{"compound": "isolated slab with 5 metal-atom layers built from bulk P21/c HfO2 in the (010) orientation", "system": "before adsorption", "method": "r2SCAN+rVV10", "remark": "not checked against measurements", "mean bond length of O bound to 2 cations (at the surface) [Å]": 1.98, "mean Bader charge of O bound to 2 cations (at the surface) [e]": -1.24, "mean bond length of O bound to 4 cations (at the surface) [Å]": 2.21, "mean Bader charge of O bound to 4 cations (at the surface) [e]": -1.37}